compound & system & functional & remark & result \\
\hline
hydroxylated (-111) face of monoclinic-phase HfO$_2$ bearing 2.3 terminal and 2.3 bridging OH groups per square nanometer & F atom (bonded to C; one of 5 alike) of intact adsorbed hexafluoroacetylacetone (enol), 0.76 nm⁻² coverage & HSE06 ΔSCF on r2SCAN+rVV10 geometries & not checked against measurements; at best metastable, as a reacted form is lower; a bond of the surface opens & core-level F 1s binding-energy shift (relative to F bonded to C in gaseous Hhfac, 1.34 Å from its heavy neighbour) -0.96 eV \\
gas-phase dissociative electron attachment e⁻ + SnEt2Cl2 → SnEtCl2⁻ + C2H5 & - & PBE0-D3(BJ)//ωB97X-D3(BJ) & not checked against measurements & thermochemical threshold energy at 0 K -0.38 eV \\